| crystal | symmetry | theory | unscreened plasma energy of free electrons [eV] | least unscreened plasma energy over polarisations [eV] | lowest plasmon [eV] | plasmonic quality −ε1/ε2 at 633 nm | sunlight absorbed by an opaque piece [%] | daylight through a 10 nm film [%] |
|---|---|---|---|---|---|---|---|---|
| SrPd6Si4 | P-6m2 | r2SCAN | 3.89 | 3.21 | 17.07 | 0.30 | 40 | 36 |